Calculated properties

Within r2SCAN, orthorhombic As2BaMg (space group Imm2) is found to have a bulk modulus of 43 GPa.

monoclinic LiN6TaZr3 (space group C2) was studied in r2SCAN, where its bulk modulus equals 192 GPa.

Within r2SCAN, calcite lutetium borate is found to have a bulk modulus of 160 GPa.

Within r²SCAN+rVV10, trigonal AsGe2SbSe2 (space group P3m1) is found to have a bulk modulus of 36 GPa.

Within r²SCAN+U, TiVO3 (space group Pna21) is found to have a bulk modulus of 143 GPa.

Within r2SCAN, Ti3W (space group Fm-3m) is found to have a bulk modulus of 153 GPa.

Within r2SCAN, cubic Cu7S8Sn (space group F-43m) is found to have a bulk modulus of 86 GPa.

Within r²SCAN+rVV10, rhombohedral In4S5 (space group R-3m) is found to have a bulk modulus of 49 GPa.

orthorhombic MgO4Te (space group Cmmm) was studied in r2SCAN, where its bulk modulus equals 145 GPa.

La6TiRu2N9 (space group Immm) was studied in r2SCAN, where its bulk modulus equals 157 GPa.

rhombohedral AlScSe3 (space group R3m) was studied in r²SCAN+rVV10, where its bulk modulus equals 39 GPa.

Within r2SCAN, cubic AsRhSe (space group P2_13) is found to have a bulk modulus of 143 GPa.

CdGeN2 (space group Pna21) was studied in r2SCAN, where its bulk modulus equals 162 GPa.

monoclinic Cs4Ge2Hg3Se12Zn3 (space group C2/c) was studied in r2SCAN, where its bulk modulus equals 27 GPa.

Within r2SCAN, orthorhombic Hf2O6Zr (space group Imma) is found to have a bulk modulus of 191 GPa.

tetragonal Al4CrFe (space group P4/mmm) was studied in r2SCAN, where its bulk modulus equals 127 GPa.

monoclinic Cs3GaS3 (space group C2/m) was studied in r2SCAN, where its bulk modulus equals 18 GPa.

Within r²SCAN+rVV10, tetragonal HgTe2Zn (space group I-42d) is found to have a bulk modulus of 48 GPa.

Within r2SCAN, Zr2BSe (space group R-3m) is found to have a bulk modulus of 134 GPa.

Within r2SCAN, trigonal LaNiO6Sb (space group P312) is found to have a bulk modulus of 153 GPa.

Within r2SCAN, TaNb2Sn (space group Cmcm) is found to have a bulk modulus of 171 GPa.

Within PBEsol, K3Mn2O8 (space group R-3m) is found to have a bulk modulus of 29 GPa.

cubic InI (indium(I) iodide) (space group Fm-3m) was studied in r²SCAN+rVV10, where its bulk modulus equals 18 GPa.

CH2O2F2·HF (space group P-1) was studied in r²SCAN+rVV10, where its bulk modulus equals 8 GPa.